Simulation summary

hybrid DFT (HSE06) run on tetragonal AcFeO4Sr [I4mm], ↑↑↓ finished: largest spin moment on one atom = 4.129 μB
DFT-PBEsol run on tetragonal AgNi2S4V [P-42m] finished: volume = 19.6 Å³ per atom
DFT-PBEsol run on orthorhombic AlCu2Ga5La2 [Amm2], +1.2% [001] uniaxial strain finished: density of states within about 0.2 eV of the Fermi level = 0.330 states/eV per atom, energy relative to the unstrained cell = 0.810 meV/atom, uniaxial stress, positive in tension = 1.103 GPa
PBEsol+DMFT run on hexagonal FeIn5Y3 [P-62m] (remark: not the ground state) finished: largest lasting moment of a d shell in the paramagnet = 2.010 μB, largest instantaneous moment of a d shell = 2.378 μB
r²SCAN+D3(BJ) run on C12H4F4Cl2O2 [P-1] finished: computed smallest direct gap = 1.538 eV
DFT-PBEsol run on tetragonal Ni2Si2TiZr [P-4m2] (remark: doubtful) finished: hole mass (harmonic mean over directions) = 0.998 m_e
DFT-PBEsol run on Al2Co7Ni [P3m1], at 20 GPa finished: volume = 10.0 Å³ per atom
DFT-PBEsol run on Ti4PdCu [P4/mmm] finished: elastic constant C33 = 177.0 GPa, elastic constant C44 = 90.28 GPa, Poisson's ratio (Hill average) = 0.326, longitudinal speed of sound in a polycrystal = 5.841 km/s, transverse speed of sound in a polycrystal = 2.970 km/s, elastic Debye temperature = 399.7 K
r²SCANh run on monoclinic Pb2S4SnZn [Pm], pressurized to 2 GPa finished: computed smallest direct gap = 2.203 eV
sX-LDA run on rhombohedral AsCaGa2O7P [R3] finished: computed band gap = 4.48 eV
SevenNet-l3i5 (machine-learned potential) run on tetragonal AlMo5W4 [P4/mmm] finished: shear modulus (Hill average) = 63.36 GPa, Young's modulus (Hill average) = 175.0 GPa, elastic constant C11 = 340.7 GPa, elastic constant C12 = 209.0 GPa, elastic constant C13 = 202.4 GPa, elastic constant C33 = 299.1 GPa
GLLB-SC run on tetragonal tungsten tetrabromide oxide [I4] finished: hole mass (harmonic mean over directions) = 0.844 m_e
PET-MAD-S 1.6 (machine-learned potential) run on monoclinic AgRu5W4 [C2/m] finished: lowest optical phonon at the zone centre (negative if imaginary) = 61.67 cm⁻¹
DFT-PBEsol run on BaCaAl4Se4Te4 [C222], +1.5% uniaxial strain along [010] finished: electron effective mass = 0.40 electron masses
DFT-PBEsol run on Sn2SiGe2 [R3m], -1.2% biaxial strain in the (0001) plane finished: density of states within about 0.2 eV of the Fermi level = 0.137 states/eV per atom, energy relative to the unstrained cell = 2.895 meV/atom, mean in-plane stress, positive in tension = -1.420 GPa
DFT-PBEsol run on tetragonal Al5CuTi4 [P4/mmm] finished: volume = 15.2 Å³ per atom